Computed values

* La2Co3NiP4 in P-4m2, (100) slab, LaCo2P2 termination above LaCoNiP2 and, on the other side, LaCoNiP2 termination above LaCo2P2: r2SCAN average surface energy of the two slab faces 1.29 J/m2, tensile surface stress averaged over both faces and all in-plane directions 2.2 N/m
* HfZr2IrAu2Al3 in Amm2, (011) slab, Zr termination above Au and, on the other side, Hf termination above Au: r2SCAN average surface energy of the two slab faces 1.95 J/m2, tensile surface stress averaged over both faces and all in-plane directions 0.9 N/m
* TeSe in P1, (011) slab, Te termination above Se and, on the other side, Se termination above Te: r2SCAN+rVV10 average surface energy of the two slab faces 0.36 J/m2, tensile surface stress averaged over both faces and all in-plane directions 0.3 N/m
* Ag2Ga2Te3Se in C2, (001) slab, Te termination above Ga and, on the other side, Ag termination above Te: r2SCAN+rVV10 average surface energy of the two slab faces 0.45 J/m2, tensile surface stress averaged over both faces and all in-plane directions 0.2 N/m
* HgSnSe in P3m1, (0001) slab, half a layer of Hg termination above Sn and, on the other side, half a layer of Hg termination above Se: r2SCAN+rVV10 average surface energy of the two slab faces 0.54 J/m2, tensile surface stress averaged over both faces and all in-plane directions 1.4 N/m
* NiSi3P4 in I-42m, (110) slab, NiSiP2 termination above Si2P2 and, on the other side, Si2P2 termination above NiSiP2: r2SCAN average surface energy of the two slab faces 0.94 J/m2, tensile surface stress averaged over both faces and all in-plane directions 0.2 N/m
* Ca2ZnGe2O7 in P-421m, (110) surface, ending in GeO over 2 O and, on the other side, ending in Ca over 2 O: r2SCAN average surface energy of the two slab faces 1.04 J/m2, occupied surface-state energy relative to the VBM 0.50 eV, bulk CBM minus lowest unoccupied surface-state energy 0.43 eV, tensile surface stress averaged over both faces and all in-plane directions -0.7 N/m
* ε-Fe2N in P-31m, (11-21) slab, N termination above 3 Fe and, on the other side, 3 Fe termination above 2 N: r2SCAN average surface energy of the two slab faces 1.16 J/m2, tensile surface stress averaged over both faces and all in-plane directions 2.1 N/m